Calculated properties

cubic ceria, scandium at the cerium position (Sc_Ce)
functional: DD-RSH-CAM
r_min(Sc–O), charge state q = +2: 2.04 angstrom
magnitude of the Sc displacement from its lattice site for defect charge +2: 0.42 angstrom
r_min(Sc–O), charge state q = +1: 2.09 angstrom
magnitude of the Sc displacement from its lattice site for defect charge +1: 0.37 angstrom
r_min(Sc–O), charge state q = -1: 2.30 angstrom
magnitude of the Sc displacement from its lattice site for defect charge -1: 0.02 angstrom

rhombohedral ZnInGaO₄ (indium gallium zinc oxide) in R3m, scandium at the indium position (Sc_In)
functional: HSE06 hybrid DFT
r_min(Sc–O), charge state q = 0: 2.13 angstrom
magnitude of the Sc displacement from its lattice site for defect charge 0: 0.01 angstrom

tetragonal ZrO₂ (zirconia) in P4₂/nmc, scandium at the zirconium position (Sc_Zr)
functional: HSE06 hybrid DFT
r_min(Sc–O), charge state q = +1: 2.01 angstrom
magnitude of the Sc displacement from its lattice site for defect charge +1: 0.30 angstrom